Calculated properties

- MoGeSi in No. 65, ε_[001] = -2.4%, uniaxial: PBE maximum first-shell bond length around silicon 2.756 Å, strain averaged over the two transverse directions 0.370 %
- ordered Sn₀.₁Si₀.₄Ge₀.₅ in No. 160: GFN1-xTB (tight binding) V/N 24.0 Å³ per atom